Simulation summary

DFT (PBEsol) predicts that Ba2AlTaO6 (Fm-3m) has a B0 of 176 GPa.
DFT (PBE) gives NaLiAs2F12 (R-3m) an enthalpy of formation of -2.36 eV per atom.
PET-OMat-S (machine-learned potential) gives GaAgSTe (Aem2) a mean atomic volume of 26.9 A^3/atom.
PBE+D3 gives BiAsN₂F₂ (C2/c) (shear strain of +4.5% between the [001] and [010] directions) (remark: doubtful: the k-points may have missed a band edge, or a crossing of bands) an electron effective mass m* of 0.82 mₑ.